Computed values

According to transition-state theory on rev-vdW-DF2//r2SCAN+rVV10, (cyclopentadienyl)tris(dimethylamido)hafnium adsorbed on a full inhibitor layer of N,N-dimethylaniline (bound by PhNMe2 → C8H10N* + ½ H2; 2.0 per nm²) on bare W(110) (1.48 nm² cell, gas at 10 Pa) (remark: not checked against measurements; with estimated vibrations) has a log10 of the equilibrium fractional coverage by the intact molecule, ignoring reactions (250 °C) of -8.3.

According to a collision-limit estimate on ωB97M(2)//PBE0-D3(BJ), the gas-phase reaction GeH3(SiH3) → GeH2(SiH3) + H (remark: not checked against measurements) has a log10 of an upper bound on the high-pressure rate constant in s⁻¹ (200 °C) of -20.8, a log10 of an upper bound on the high-pressure rate constant in s⁻¹ (300 °C) of -14.1 and a log10 of an upper bound on the high-pressure rate constant in s⁻¹ (400 °C) of -9.5.

At the transition-state theory on RPBE//r2SCAN+rVV10 level, the reaction BH3(g) → BH2* + H* (dissociative adsorption) at the two atoms of one dimer (bare Ge and bare Ge) on 2×1-reconstructed clean Ge(001) surface at +1.5% biaxial in-plane strain (2.64 nm² supercell) (remark: r2SCAN+rVV10 missed its lab check on barriers) shows a log10 of the rate constant of crossing the barrier in s⁻¹ (from the adsorbed state, 300 °C) of 11.6, a log10 of the rate constant of crossing the barrier in s⁻¹ (from the adsorbed state, 400 °C) of 11.8 and a log10 of the rate constant of crossing the barrier in s⁻¹ (from the adsorbed state, 500 °C) of 12.0.

According to ωB97M-V//ωB97X-D3(BJ), gaseous InH(OEt)⁻ (anion of: ethoxohydridoindium) has a ground-state spin multiplicity of 1.

According to RPBE on r2SCAN geometries, Ag diffusing by the vacancy mechanism in cobalt disilicide (Fm-3m) (Co-site substitutional–vacancy pair, vacancy also on the Co site) (remark: the same calculation in r2SCAN missed its lab check; an upper bound) has an activation energy of diffusion at a fixed vacancy concentration of 1.97 eV.

According to HISS, interstitial O in amorphous In-Ga-Zn oxide (In:Ga:Zn = 3:2:1) (at a site where it rests at charge 0 as a peroxide ion, with O bonded to In at 2.15 Å, Zn at 2.17 Å, In at 2.55 Å, and O bonded to Ga at 1.88 Å, Zn at 2.19 Å) (remark: a learned potential made the glass; not checked against measurements, and a related check on crystals missed; one site in one model) has a transition level below conduction band (0/-2) of 1.23 eV and a transition level above valence band (0/-2) of 2.08 eV.

At the HSE06 on r2SCAN geometries level, an O atom (neighbours Zn at 1.96 Å (which has 4 O), In at 2.05 Å (4 O), Zn at 2.13 Å (5 O), In at 2.15 Å (6 O); 3.6 Å from the defect) at an O vacancy holding one H (charge -1; as H on metal; the missing O was bonded to 1 In and 2 Zn; nearest metals Zn at 1.9 Å, Zn at 2.2 Å, In at 2.4 Å, In at 2.8 Å and Zn at 3.1 Å) in amorphous InGaZnO_x (In/Ga/Zn molar ratio 2/1/3) (remark: such values missed their lab check; a learned potential made the glass; it may ionize in a larger cell; metals trap two of the electrons, and in HSE06 such forms are almost never as stable as charge +1) shows a quadrupole coupling C_Q of ¹⁷O of 3.04 MHz and a field-gradient asymmetry η of 0.68.

According to rev-vdW-DF2, CH2NH2 on Mo(110) has a net Bader charge on the adsorbate of -0.40 e, a work function change on adsorption (one adsorbate per 1.12 nm²) of -0.72 eV and a highest harmonic wavenumber of the adsorbate of 3411 cm-1.

At the HSE level, polar orthorhombic ZrO2 doped with 6.25% Al (cation-site basis) with both compensating (1.56%) and uncompensated (1.56%) vacancies on the O sites (σ = 0, Zr30Al2O62 SQS (one configuration), monodomain, direction 1 = longest axis, direction 3 = +P defined from the fluorite structure) (remark: not checked against measurements) shows a piezoelectric constant e33 of -1.12 C/m², a piezoelectric constant e31 of -1.56 C/m², a piezoelectric constant e32 of -1.48 C/m², a piezoelectric constant e15 of -0.30 C/m² and a piezoelectric constant e24 of 0.85 C/m².

At the PBE0-D3(BJ)//ωB97X-D3(BJ) level, dissociative ionization of gaseous HfCl(NH2)2 into Hf(NH2)2 + Cl⁺ + 2 e⁻ by electron impact (remark: not checked against measurements; the spin-orbit correction may lower a closed shell slightly too much) shows a thermochemical threshold energy at 0 K of 18.30 eV.

At the LAK on r2SCAN geometries level, an O atom (neighbours Ga at 1.84 Å (which has 4 O), Zn at 1.92 Å (4 O), Zn at 1.94 Å (4 O); H at 2.15 Å; 2.15 Å from the defect) at interstitial H (charge 0; as H on metal; nearest metals Zn at 1.7 Å, Ga at 2.0 Å, Zn at 2.3 Å, Ga at 2.5 Å and Ga at 3.4 Å) in amorphous InGaZnO_x (In/Ga/Zn molar ratio 1/1/2) (remark: a learned potential made the glass; the structure isn't a minimum in HSE06; this form is never the stable one in HSE06) shows an isotropic ¹⁷O hyperfine coupling of -66.0 MHz, a principal ¹⁷O hyperfine value (smallest in size) of -30.0 MHz, a principal ¹⁷O hyperfine value (middle in size) of -31.0 MHz and a principal ¹⁷O hyperfine value (largest in size) of -139 MHz.

According to r²SCAN, an H on metal at an O vacancy holding one H (charge +1) in amorphous InGaZnO_x (In/Ga/Zn molar ratio 1/3/6) (remark: such values missed their lab check, which had only other elements; a learned potential made the glass; some sites include a lasting rearrangement of the glass) has a size of the quadrupole coupling C_Q of ²H (mean over 12 sites) of 0.056 MHz, a size of the quadrupole coupling C_Q of ²H (lowest of 12 sites) of 0.025 MHz, a size of the quadrupole coupling C_Q of ²H (highest of 12 sites) of 0.088 MHz and a scatter (1σ) of the size of the quadrupole coupling C_Q of ²H (over 12 sites) of 0.019 MHz.

At the PBE0-D3(BJ) level, the gas-phase reaction cyclo[C(C(CH2)(CH3))CHCHC(CH3)CHCH] → cyclo[C(C(CH2)(CH3))CHCHC(CH2)CHCH] + H (remark: not checked against measurements) shows a reaction enthalpy at 298 K of 355.3 kJ/mol and a reaction entropy at 298 K and 1 bar of 102 J/(mol K).

At the optB88-vdW//rev-vdW-DF2 level, AlClF on the mixed aluminum/iridium-terminated IrAl (110) surface (remark: the same calculation in rev-vdW-DF2 missed its lab check) shows a formation energy (against Al(s), HCl(g), HF(g) and H2(g)) of -4.65 eV.

At the transition-state theory on PBEsol level, a Ru adatom on Zn(0001) (remark: the same calculation in r2SCAN+rVV10 missed its lab check on barriers; the adatom is partly embedded, or the surface buckles under it; the prefactor is assumed, and may be tenfold off) shows a rate per path of hopping in the easiest direction (25 °C) of 0.17 s⁻¹, a rate per path of hopping in the easiest direction (100 °C) of 110 s⁻¹, a rate per path of hopping in the easiest direction (250 °C) of 200000 s⁻¹ and a rate per path of hopping in the easiest direction (400 °C) of 1.4e+07 s⁻¹.

According to r2SCAN+rVV10//rev-vdW-DF2, the formation of MoO(NH2)Cl* and H* from MoO(NH3)Cl* on the Mo/N-terminated β-Mo2N(001) slab (remark: the same calculation in rev-vdW-DF2 missed its lab check) has an activation barrier from the adsorbed reactant of 1.15 eV.

According to r²SCAN, the N_i–N_i defect pair in ruthenium metal (P63/mmc) (cell with 96 lattice sites, solute–solute distance 3.54 Å, 1 bridging host atom, both N atoms 6-fold coordinated to Ru) (remark: not checked against measurements) has a binding energy (positive if they attract) of -0.140 eV.

According to r2SCAN+rVV10, the reaction O-H* + Ru(EtCp)2 → O-Ru(EtCp)* + EtCpH (Ru(EtCp)2 = bis(ethylcyclopentadienyl)ruthenium) on OH-terminated amorphous HfO2 (6.7 OH nm⁻²) (surface cell area 1.19 nm²) (remark: not checked against measurements; one patch of a glass that a learned potential made) has a reaction energy (from the separated reactants to the adsorbed products) of -0.10 eV, a reaction energy (from the separated reactants to the separated products) of 1.28 eV, a reaction energy (from the separated reactants to the separated products, with the surface annealed) of 1.17 eV and a desorption energy of the gaseous product of 1.38 eV.

According to r2SCAN+rVV10, polar orthorhombic (Pca21) Hf0.5Zr0.5O2 with Al on 6.25% of the cation sites and compensating vacancies on 1.56% of the O sites ((001) film at +2% biaxial strain, one quasi-random Hf15Zr15Al2O63 cell, uniform polarization reversal through the tetragonal structure) (remark: the tetragonal structure is distorted) has a volume per cation site (at the transition state) of 34.34 Å³ and a computed band gap (at the transition state) of 3.9 eV.

According to LAK on r2SCAN geometries, a Zn atom (neighbours O at 1.93, 1.95, 2.08 and 2.10 Å; H at 1.79 Å; nearest metal Zn at 2.94 Å; 1.79 Å from the defect) at interstitial H (charge 0; as H on metal; nearest metals Zn at 1.8 Å, Zn at 1.9 Å, Zn at 2.8 Å, Zn at 3.1 Å and Ga at 3.3 Å) in amorphous Ga-Zn oxide (Ga:Zn = 2:1) (remark: a learned potential made the glass; this form is never the stable one in HSE06) has a net s spin on the atom (in its PAW sphere) of -0.011 electrons, a net p spin on the atom (in its PAW sphere) of 0.002 electrons and a net d spin on the atom (in its PAW sphere) of 0.069 electrons.

According to transition-state theory on HSE06-D3(BJ)//r2SCAN+rVV10, the reaction Cl* + Si2H6 → H* + SiH2(SiH3)Cl on 2×1-reconstructed Si(100) with both atoms of each dimer terminated by one Cl apiece (at a gas pressure of 10 Pa, in a 1.18 nm² simulation cell) (remark: r2SCAN+rVV10 missed its lab check on sticking probabilities; a lower, reacted state exists) has a log10 of the net rate per site in s⁻¹, ignoring competing reactions (150 °C) of -14.8, a log10 of the net rate per site in s⁻¹, ignoring competing reactions (250 °C) of -11.9, a log10 of the net rate per site in s⁻¹, ignoring competing reactions (350 °C) of -9.8 and a log10 of the net rate per site in s⁻¹, ignoring competing reactions (450 °C) of -8.4.

According to HSE06 on r2SCAN geometries, a Ga atom (neighbours O at 1.85, 1.86 and 1.87 Å; nearest metal Ga at 2.95 Å; 1.8 Å from the defect) with the most spin in its sphere at an O vacancy (charge +1; the missing O was bonded to 1 Ga and 3 Zn; nearest metals Ga at 1.8 Å, Zn at 2.5 Å, Zn at 2.5 Å, Zn at 2.7 Å and Zn at 3.7 Å) in amorphous InGaZnO4 of low density (5.24 g/cm³) (remark: a learned potential made the glass; this form is never the stable one in HSE06) has a net s spin on the atom (in its PAW sphere) of 0.139 electrons, a net p spin on the atom (in its PAW sphere) of 0.126 electrons and a net d spin on the atom (in its PAW sphere) of 0.005 electrons.

According to B3LYP-D4/C-PCM, the first transition state in the aqueous cleavage of the Si-Si bond of SiH2(SiH3)-SiH3 (a cluster model of silicon) by HF2⁻ (3 further explicit waters, etchant at 1 mol/L, associative path; at this point: Si-F forms and 2 H transfers) has a Si-Si distance (bond to the leaving group) of 2.341 Å, a magnitude of the imaginary frequency of 151 cm-1, a Si-F distance (forming bond) of 2.133 Å and an angle between the forming bond and the bond to the leaving group of 87 degrees.

At the ωB97M-V//r2SCAN+rVV10 level, the reaction O-H* + Ru(tmm)(CO)3 → O-Ru(CO)3(tmm·H)* (Ru(tmm)(CO)3 = tricarbonyl(trimethylenemethane)ruthenium) at a full inhibitor layer of butyltrihydroxysilane (bound by Si(nBu)(OH)3 + H* → SiC4H11O2* + H2O; 2.8 per nm²), less one molecule per cell, on OH-terminated amorphous SiO2 (4.1 OH nm⁻²) (surface cell area 1.45 nm²) (remark: not checked against measurements; one patch of a glass that a learned potential made; the slab has a lower form) shows a transition-state energy (relative to the separated reactants) of 0.27 eV, an activation barrier (from the adsorbed state) of 0.98 eV, a shift of the transition-state energy by the inhibitor (inhibited less uninhibited surface, each at its best site) of 0.14 eV and a reaction energy (from the separated reactants to the adsorbed products) of -0.83 eV.

According to HSE06 on r2SCAN geometries, 3C-SiC (space group F-43m) doped with 1.8×10²¹ cm⁻³ In occupying 3.7% of the C sites (neutral dopants in a periodic supercell, undoped r2SCAN lattice parameters, without SOC) (remark: not checked against measurements) has a share of the conduction band edge on In of 7.3 % and a spin splitting of the conduction band edge (minority minus majority) of 0.017 eV.

At the DLPNO-CCSD(T)/CBS//B3LYP-D4 plus ωB97M-V/SMD solvation level, the aqueous-phase hydrolysis of the Si-O linkage by H3O⁺ in the Si(OH)3-OSiH3 cluster representing SiO2 (no further explicit waters, etchant at 1 mol/L, associative path) (remark: this method missed its lab check; with so few waters the separated reactants lie too high, so the etchant seems too reactive) shows a Gibbs energy of the reactant complex relative to the separated reactants (25 °C) of 5.7 kJ/mol, a Gibbs energy of the first transition state relative to the separated reactants (Si-O forms, 25 °C) of 79.7 kJ/mol, a Gibbs energy of the intermediate relative to the separated reactants (adduct, 25 °C) of 54.4 kJ/mol, a Gibbs energy of the second transition state relative to the separated reactants (Si-O breaks, 25 °C) of 68.1 kJ/mol and a Gibbs energy of the product complex relative to the separated reactants (25 °C) of 35.6 kJ/mol.

According to rev-vdW-DF2, SiClF3 adsorbed on Si/Ti-terminated Ti5Si3(0001) (remark: this method missed its lab check; the program warned about an electronic state; some starts fell apart, so it may be short-lived) has an adsorption energy (negative if bound) of -1.85 eV and a formation energy (against HF(g), SiH4(g), HCl(g) and H2(g)) of -6.49 eV.

According to rev-vdW-DF2, the NH3(ads) layer on HfSi(210) (Si-term., b < c < a) (supercell area of 1.07 nm²) (remark: not checked against measurements) has a mean adsorption energy per adsorbate (negative if bound) (6.5 per nm²) of -0.79 eV and a mean adsorption energy per adsorbate (negative if bound) (7.5 per nm²) of -0.72 eV.

At the r2SCAN+rVV10 level, a freestanding ZrO2 membrane with (011) faces and 8 cation layers, derived from the centrosymmetric Pbcn polymorph (indexing cell 5.0 Å × 5.6 Å × 5.2 Å, H2O uptake of 3 per 38 Å² per side) (remark: not checked against measurements) shows an energy of the crystal that it was cut from relative to the bulk monoclinic (P21/c) phase of 142.5 meV per cation.

According to HSE, a nearest-neighbor Cl_O–Vac_O pair in alpha-aluminium oxide (R-3c) (charge 0, spin 1/2, about C1 symmetry, nucleus: O with 4 Al at 1.82 to 2.01 Å, 2.62 Å from the atom with the most spin) has an isotropic ¹⁷O hyperfine coupling a of -68.7 MHz, an axial ¹⁷O hyperfine coupling b (A∥ = a + 2b) of -7.53 MHz, a quadrupole coupling eQVzz/h of ¹⁷O of 2.21 MHz, a field-gradient asymmetry η of 0.48, a net spin on the atom (in its Voronoi cell) of 0.057 electrons and a net s spin on the atom (in its PAW sphere) of 0.007 electrons.

According to rev-vdW-DF2, the reaction SiHBr2* → SiHBr* + Br* on Si-terminated ZrSi2(021) (axes c < a < b) (remark: this method missed its lab check) has an activation barrier from the adsorbed reactant of 0.46 eV.

According to B2GP-PLYP-D3(BJ)//ωB97X-D3(BJ), SiFBrI⁺ formation from gas-phase SiFBr2I (e⁻ + SiFBr2I → SiFBrI⁺ + Br + 2e⁻) (remark: not checked against measurements) has a thermochemical threshold energy at 0 K of 11.49 eV.